Calculated properties

Q: What does r2SCAN give for an O atom (bonded to 1 In, 1 Ga and 2 Zn; 3.62 Å from the defect) at an O vacancy holding one H (charge -1; as H on metal; the missing O was bonded to 1 In, 1 Ga and 2 Zn; nearest metals Ga at 1.7 Å, Zn at 2.0 Å, Zn at 2.4 Å, In at 3.1 Å and Ga at 3.2 Å) in amorphous InGaZnO$_{4}$ (remark: such values missed their lab check; a learned potential made the glass; it may ionize in a larger cell; metals trap two of the electrons, and in HSE06 such forms are almost never as stable as charge +1)?
A: The NQCC C_Q for ¹⁷O is 2.79 MHz and the asymmetry parameter η of the electric field gradient tensor is 0.21.